Calculated properties

HSE06 run on 3C-silicon carbide, La(C) center, atoms exchanged with reservoirs of the pure elements (remark: a hybrid suits this metal reservoir poorly; not checked against measurements) finished: formation energy with the Fermi level at midgap = 10.36 eV, lowest-formation-energy charge state at midgap = 2 e, formation energy in the +4 charge state with the Fermi level at the valence band maximum = 6.91 eV, formation energy in the +3 charge state with the Fermi level at the valence band maximum = 7.11 eV, formation energy in the +2 charge state with the Fermi level at the valence band maximum = 8.13 eV, formation energy in the 0 charge state with the Fermi level at the valence band maximum = 11.69 eV
rev-vdW-DF2 with HSE06 band edges run on ordered Hf0.5Zr0.5O2 [Cmmm], Si(O) center, 4g position with 1 Hf + 2 Zr coordination, d_mean = 2.10 Å, using the chemical potentials of the elemental phases (remark: an unsure finite-size correction; not checked against measurements) finished: formation energy with the Fermi level at midgap = 4.47 eV, lowest-formation-energy charge state at midgap = 6 e